First-principles data

| Crystal | System | Theory | Remark | Zn 2p3/2 BE (vs. E$_{vac}$ of the adsorbate-free surface, one-point calibration to experiment) [eV] |
|---|---|---|---|---|
| hydroxyl-covered wurtzite-type ZnO(0001) bearing 5.6 bridge-bonded OH groups per square nanometer | surface Zn atom (bonded to 4 O; 1.2 Å below the adsorbate-free surface's top heavy atom; one of 3 alike) beside the adsorbed product of the step O-H* + WF6 → O-WF5* + HF, adsorbed at a surface density of 0.92 × 10¹⁴ per cm² | r²SCAN ΔSCF on r²SCAN+rVV10 geometries | its lab check passed, but had no case like this; the slab has an unscreened polarization field; the slab's own field lowers the top's lines by roughly 0.2 eV against the substrate's; its calibration, in a metal, may not carry over; the product may have lower forms | 1024.62 |
| amorphous InGaZnO$_{4}$ with 6.9 OH groups/nm² | surface Zn atom (bonded to 4 O; 2.6 Å below the adsorbate-free surface's top heavy atom) beside intact adsorbed HfCl4, adsorbed at a surface density of 0.86 × 10¹⁴ per cm² | PBEsol ΔSCF on r²SCAN+rVV10 geometries | its lab check passed, but had no case like this; one small patch, and a learned potential made the glass; the surface is metastable, as it has a lower form; its calibration, in a metal, may not carry over; a bond of the surface opens | 1025.65 |